Computed values

La on Hf's site next to Ti on Hf's site in HfZrO4 [Pc] (polar orthorhombic phase, Hf and Zr in alternate (001) planes, charge 0, spin 1/2, about C1 symmetry, nucleus: Hf with 7 O at 2.09 to 2.19 Å, 2.13 Å from the atom with the most spin) was studied in r2SCAN on HSE06 geometries (remark: hardly checked against measurements for such a metal; a lower, rearranged state exists; the isotropic part lacks core polarization), where its isotropic ¹⁷⁷Hf hyperfine coupling a equals -17.7 MHz and its axial ¹⁷⁷Hf hyperfine coupling b (A∥ = a + 2b) equals -0.48 MHz.
Within HSE06 ΔSCF on r2SCAN geometries, Si_La-V_O in A-type La₂O₃ (charge +1, on the O site with 4 La at 2.37 to 2.45 Å, atom: O with 1 Si at 1.71 Å and 3 La at 2.57 to 2.68 Å, 1.7 Å from the defect) (remark: such values missed their lab check) is found to have a core-level O 1s binding-energy shift (relative to the same site in the perfect crystal) of 0.73 eV and a core-level O 1s binding-energy shift (relative to the mean over O's sites in the perfect crystal) of 0.86 eV.
The reaction N-AlMe2* + NH2 → N-AlMe(NH2)* + Me (ligand's substitution by a radical; following N-H* + AlMe3 → N-AlMe2* + CH4; the grafted Al is bonded to one N and one NH2 of the surface) on AlN(101̄0) with full NH₂ coverage of the surface Al sites and full H coverage of the surface N sites (one per site) (0.93 nm² cell) was studied in r2SCAN+rVV10, where its Bader charge of the reacting Al atom at the transition state equals 2.45 e, its Bader charge of the reacting C atom at the transition state equals -0.20 e and its Bader charge of the reacting N atom at the transition state equals -1.33 e.
the reaction Co(Me-amd)2* → Co(CH3NC(CH3)NCH2)(Me-amd)* + H* on Co/Si-terminated CoSi(100) precovered with 6.4 Cl per nm² (1.56 nm² cell, Me-amd: N,N'-dimethylacetamidinate) was studied in harmonic transition-state theory on rev-vdW-DF2 (remark: this method missed its lab check on clean surfaces' barriers; the barrier may be far too high, as the path may not begin at the reactant's lowest pose; the surface itself rearranges; the layer rearranges into a higher form than its reference, and a lower one may exist; the barrier may be too low, as DFT didn't follow the whole path; may be too fast, as any rise to the separated fragments isn't counted), where its log10 of the forward rate constant in s⁻¹ (200 °C) equals 4.5, its log10 of the forward rate constant in s⁻¹ (300 °C) equals 6.0, its log10 of the forward rate constant in s⁻¹ (400 °C) equals 7.1 and its log10 of the reaction probability per collision from the gas (300 °C, if the layer doesn't block it) equals 0.0.
Within HISS, copper on the gallium site near the interface of a-Al₂O₃ on a-InGa₃Zn₂O₈ (0.4 Å into the amorphous InGa3Zn2O8 from interface 1, at a site bonded to 4 O) (remark: one site in one model; includes a wider rearrangement of the stack; involves a charge at which the stack's own anions bond to each other; not converged with the cell's size; an unsure charge correction; a broken-symmetry spin state; its depth differs with its charge) is found to have a transition level above valence band of amorphous InGa3Zn2O8 (+4/-1) of 1.91 eV.
Within hybrid DFT (HSE06), a Si dangling bond (backed by two C and one N) with an added S near the nitrided SiO₂/4H-SiC(112̄0) interface (0.7 Å into the 4H-SiC from interface 2) (remark: one site in one model; this method missed its lab check) is found to have an isotropic S-33 hyperfine coupling of the atom with the most spin (charge state +1) of 12.5 MHz.
Within optB88-vdW//rev-vdW-DF2, the reaction H2O* + O* → 2 OH* on Al/Rh-terminated RhAl(110) precovered with 6.9 Al(CH3) per nm² (1.01 nm² cell) (remark: the same calculation in rev-vdW-DF2 missed its lab check on clean surfaces' barriers; an adsorbed state may be short-lived; the surface itself rearranges; the layer rearranges into a higher form than its reference, and a lower one may exist) is found to have an activation barrier from the separately adsorbed reactants of 0.56 eV.
The point defect Ir_Ga in wurtzite GaN (charge +1, spin 1/2, about Cs symmetry, nucleus: Ga with 4 N at 1.93 to 1.99 Å, 3.13 Å from the atom with the most spin, mean of 2 alike) was studied in DD-PBE0 on HSE06 geometries, where its quadrupole coupling eQVzz/h of ⁶⁹Ga equals 14.6 MHz and its net spin on the atom (in its Voronoi cell) equals 0.000 electrons.